Simulation summary

- stannite-type Ag2ZnSnS4: DFT-PBEsol formation energy from the elements -0.4 eV atom⁻¹
- LiVOsGe in F-43m: DFT-r2SCAN crystal density 10.19 g/cm3, average nearest-neighbor distance ⟨d_NN⟩ 2.570 angstrom, length of lattice vector a 5.936 angstrom, average distance from the Ge site to its 8 nearest neighbors 2.570 angstrom
- iron gold fluoride FeAuF6 in R-3: N12-SX maximum local spin moment 4.149 Bohr magnetons
- Y3Au3Ag3Al2Ga in Imm2: vdW-DF-C09 density of states within about 0.4 eV of the Fermi energy 0.390 states/eV per atom
- S5 Se3 Sn3 W1 in Pm: r²SCAN+rVV10 bulk modulus 34 GPa
- HfMoGa in P4/nmm: HISS density of states within about 0.4 eV of the Fermi energy 0.299 states/eV per atom
- barium strontium calcium telluride BaSr2CaTe4 in P2/m: PET-OMAD-S+D3(BJ) (machine-learned potential) (remark: without LO-TO splitting) maximum zone-center phonon frequency (no LO-TO splitting) 177 cm-1
- Al3 In1 N3 Sb1 in Pm: DFT-PBEsol bulk modulus 85 GPa